{"compound": "RbCsSb2S4(100)", "space_group": "C2", "system": "thickness t = 19.7 Å", "method": "optPBE-vdW", "remark": "doubtful: it includes the strain energy of another functional's geometry", "surface energy [J m-2]": 0.30}
{"compound": "GaPtCoTi(100)", "space_group": "I-4m2", "system": "thickness t = 7.7 Å", "method": "LDA", "remark": "doubtful: it includes the strain energy of another functional's geometry", "surface energy [J m-2]": 2.66}
{"compound": "SnAg2(100)", "space_group": "I4/mmm", "system": "thickness t = 5.5 Å", "method": "r²SCAN+SOC", "remark": "doubtful: it includes the strain energy of another functional's geometry", "surface energy [J m-2]": 0.67}
{"compound": "Rh3Nb(111)", "space_group": "Pm-3m", "system": "thickness t = 8.9 Å", "method": "HSE", "remark": "doubtful: it includes the strain energy of another functional's geometry", "surface energy [J m-2]": 2.62}
{"compound": "SnAg2BeS4(100)", "space_group": "I-4", "system": "thickness t = 11.3 Å", "method": "HISS", "remark": "doubtful: it includes the strain energy of another functional's geometry", "surface energy [J m-2]": 0.81}
{"compound": "Ag5MgCa(100)", "space_group": "I-4m2", "system": "thickness t = 7.1 Å", "method": "r²SCAN", "surface energy [J m-2]": 1.00}
{"compound": "AlGa3BAs5(010)", "space_group": "Cm", "system": "thickness t = 7.7 Å", "method": "r²SCAN+D3(BJ)", "surface energy [J m-2]": 0.86}
{"compound": "SnGeSeTe(11-20)", "space_group": "R3m", "system": "thickness t = 10.5 Å", "method": "MACE-MPA-0 (machine-learned potential)", "surface energy [J m-2]": 0.28}
{"compound": "Pt2RhRu5(11-20)", "space_group": "P3m1", "system": "thickness t = 6.8 Å", "method": "MS0", "remark": "doubtful: it includes the strain energy of another functional's geometry", "surface energy [J m-2]": 3.18}
{"compound": "HfInAgS3(110)", "space_group": "Cmcm", "system": "thickness t = 7.0 Å", "method": "r²SCAN", "surface energy [J m-2]": 0.53}
{"compound": "In3NSb2(100)", "space_group": "I-4m2", "system": "thickness t = 4.2 Å", "method": "HSE", "remark": "doubtful: it includes the strain energy of another functional's geometry", "surface energy [J m-2]": 0.29}
{"compound": "MgZnO2", "space_group": "I41/amd", "system": "(001) surface, 4.3 Å film", "method": "GGA-PBEsol", "surface energy [J m-2]": 0.85}